Calculated properties

| Compound | Space group | Case | Theory | Result |
|---|---|---|---|---|
| cubic antiperovskite BiCa₃N | - | - | HSE06 hybrid DFT | magnetic moment per atom 0.00 μB per atom |
| RbLaSe4 | P4/nbm | (111) surface | r2SCAN meta-GGA | E_surf 0.38 J m⁻² |
| Ge₂PrRu₂ | I4/mmm | - | r2SCAN+rVV10 | highest Drude plasma frequency along any direction 5.86 eV; ħω_p,max − ħω_p,min 2.19 eV |
| YSc2N3 | P-3m1 | - | G0W0@r2SCAN (with r2SCAN's spin-orbit coupling added) | calculated E_g^dir (G0W0+SOC) 1.86 eV; calculated G0W0+SOC direct–fundamental gap difference 0.81 eV |